Calculated properties

[r2SCAN] tetragonal W2SiC (No. 123): bulk modulus B_0 = 258 GPa
[AM05] rock-salt tin(II) telluride: bulk modulus B_0 = 45 GPa; vs expt.: bulk modulus = 42 GPa (NaCl type, mean cation polyhedral modulus, equals crystal's by symmetry)